Computed values

1. amorphous InGaZnO4 of low density (4.75 g/cm³), O vacancy (charge +1; the missing O was bonded to 1 In and 2 Ga; nearest metals In at 1.7 Å, Ga at 1.8 Å, Ga at 2.3 Å, Ga at 3.2 Å and Ga at 3.6 Å): hybrid DFT (HSE06) (remark: not checked against measurements; a learned potential made the glass) energy above the average of the two neighbouring charge states (positive values indicate a form that is never stable) 0.49 eV